r2SCAN ΔSCF on r2SCAN+rVV10 geometries gives a surface Hf atom (bonded to 6 O, and to F of the adsorbate; 1.0 Å below the adsorbate-free surface's top heavy atom) beside reacted ClF3 (split into ClF (on O) and 2 × F (on Hf)) on bare m-HfO2(001) surface (surface coverage 0.95 nm⁻²) (remark: its lab check passed, but had no case like this; the surface is metastable, as it has a lower form; its calibration, in a metal, may not carry over; other products may be lower; less sure for a transition metal in a compound) a core-level Hf 4f7/2 binding energy (from the vacuum level of the adsorbate-free surface, calibrated to one measured line) of 22.09 eV.